Simulation summary

With HSE, we obtain for PtCoMnMg (space group F4̄3m) an electronic density of states near the Fermi level (within about 0.4 eV) of 0.477 states/eV per atom, a spin polarization near EF of -49.53 % and a maximum site-projected spin moment of 4.045 μB.
With MEAM (force field), we obtain for CoFe₂Mn₃ (space group Cm) a Hill-averaged shear modulus GH of 56.44 GPa, a VRH Young's modulus of 151.4 GPa, a Poisson's ratio (Hill) of 0.341, a longitudinal wave speed cL in a polycrystal of 5.463 km/s, a S-wave velocity of the polycrystalline material of 2.683 km/s and a Debye temperature from elastic constants of 393.6 K.
With GGA-PBEsol, we obtain for Rh₂TiSc (space group P4/mmm) a ΔEf of -0.86 eV atom⁻¹.
With GGA-PBEsol, we obtain for Co₃NbGe₂ (space group P4/mmm) an electronic density of states near the Fermi level (within about 0.2 eV) of 0.741 states/eV per atom, a spin polarization near EF of 4.27 %, a maximum site-projected spin moment of 0.434 μB, a magnetocrystalline anisotropy per atom (positive favours an easy axis over an easy plane) of -0.004 meV/atom, a MAE density (easy axis if positive) of -0.049 MJ/m³ and a local orbital moment on the most magnetic species of 0.017 μB.
Calculations on Al₃Cu₂NiSc₃ (space group P6̄2m) with WC yield an electronic density of states near the Fermi level (within about 0.2 eV) of 0.579 states/eV per atom.
With GGA-PBEsol, we obtain for Ga4PAs3 (space group Amm2) a harmonic mean of the directional hole effective masses of 0.105 m₀.
Calculations on ZnIn2SnAs4 (space group I-42m) with PET-OMat-S (machine-learned potential) yield a second-order elastic constant C44 of 35.25 GPa, a Poisson's ratio (Hill) of 0.277, a longitudinal wave speed cL in a polycrystal of 4.014 km/s, a S-wave velocity of the polycrystalline material of 2.229 km/s and a Debye temperature from elastic constants of 243.4 K.
With r²SCAN, we obtain for Ti2SiGe (space group Pmmm) an electronic density of states near the Fermi level (within about 0.2 eV) of 0.522 states/eV per atom and an average vF of 3.919 10⁵ m/s.
With PET-OMat-S (machine-learned potential), we obtain for PdCaSb (space group P6₃/mmc) an atomic volume of 24.9 Å³ per atom.
Calculations on Tl₄Ga₃InSe₈ (space group P3m1) ((0001) in-plane biaxial strain of -0.5%) with optPBE-vdW yield a computed energy gap of 0.00 eV.
With SevenNet-0 (machine-learned potential), we obtain for AlPt₈ (space group I4/mmm) a second-order elastic constant C44 of 52.59 GPa, a Poisson's ratio (Hill) of 0.423, a longitudinal wave speed cL in a polycrystal of 3.694 km/s, a S-wave velocity of the polycrystalline material of 1.348 km/s and a Debye temperature from elastic constants of 182.6 K.
Calculations on Bi₂Ag₂Pb₂Se₃S₃ (space group Pm) with MACE-MPA-0 (machine-learned potential) yield an atomic volume of 27.5 Å³ per atom.
Calculations on Al₃Ir₂Fe (space group P4/mmm) with HSE yield a magnetization M of 0.01 μB per atom.
Calculations on NbAlCa₂O₆ (space group Fm3̄m) with revTPSS yield an atomic volume of 11.5 Å³ per atom.
Calculations on LaMg₄Ge₃ (space group P4/mmm) with GGA-PBEsol yield a second-order elastic constant C44 of 24.30 GPa, a Poisson's ratio (Hill) of 0.274, a longitudinal wave speed cL in a polycrystal of 4.824 km/s, a S-wave velocity of the polycrystalline material of 2.693 km/s and a Debye temperature from elastic constants of 320.2 K.
With HSE12s, we obtain for LiCu3 (space group Pm-3m) a computed energy gap of 0.00 eV.